According to r2SCAN+rVV10, glassy Ta₀.₅₅Ba₀.₄₅O₁.₈₂₅ (remark: a learned potential made the glass) has a density ρ of 6.733 g cm⁻³, a Young's modulus E of 55.4 GPa, a cation coordination number (mean) of 6.51, an average bond length of 2.403 angstrom and an energy of formation ΔE_f of -3.22 eV/atom.
At the r2SCAN with HSE06's shift level, glassy Ge₀.₃₅Sb₀.₁₆Te₀.₄₉ (remark: a learned potential made the glass) shows a refractive index n at λ = 1550 nm of 5.212.
According to r2SCAN+rVV10, amorphous Ga78Sn22 oxide (remark: a learned potential made the glass) has a density ρ of 5.609 g cm⁻³, a Young's modulus E of 123 GPa, a cation coordination number (mean) of 4.87, an average bond length of 1.940 angstrom and an energy of formation ΔE_f of -1.93 eV/atom.
According to r2SCAN+rVV10, glassy Ga₀.₁₆Ge₀.₄Te₀.₃₁S₀.₁₃ (remark: a learned potential made the glass) has a density ρ of 5.063 g cm⁻³, a Young's modulus E of 41.4 GPa, an average coordination number of 3.30, an average bond length of 2.554 angstrom and an energy of formation ΔE_f of -0.107 eV/atom.
According to DFT-r2SCAN, glassy Hf₀.₃₉Y₀.₃₃Al₀.₂₈O₁.₆₉₅ (remark: a learned potential made the glass) has a dielectric constant κ (static) of 16.2.
According to r2SCAN with HSE06's shift, glassy Zn₀.₇₇Sn₀.₂₃O₁.₂₃ (remark: a learned potential made the glass) has a refractive index n at λ = 633 nm of 2.065.
According to DFT-HSE06, glassy Ga₀.₀₆As₀.₂₄Te₀.₇ (remark: a learned potential made the glass) has a calculated E_g (without band tails) of 1.26 eV.
At the r2SCAN with HSE06's shift level, amorphous Zn32Al25In25Zr18 oxide (remark: a learned potential made the glass) shows a refractive index n at λ = 633 nm of 1.968.
At the r2SCAN with HSE06's shift level, amorphous As39Si17Sb11Se33 (remark: a learned potential made the glass) shows a refractive index n at λ = 1550 nm of 3.039.
According to r2SCAN with HSE06's shift, glassy In₀.₈₅Si₀.₁₅O₁.₅₇₅ (remark: a learned potential made the glass) has a refractive index n at λ = 633 nm of 2.015.
At the DFT-r2SCAN level, glassy AlLaHfOxNy (Al:La:Hf = 52:28:20, O:N = 65:35) (remark: a learned potential made the glass) shows a dielectric constant κ (static) of 17.1.
At the r2SCAN with HSE06's shift level, glassy In₀.₄₈Ga₀.₂₈Zn₀.₂₄O₁.₃₈ (remark: a learned potential made the glass) shows a refractive index n at λ = 633 nm of 2.063.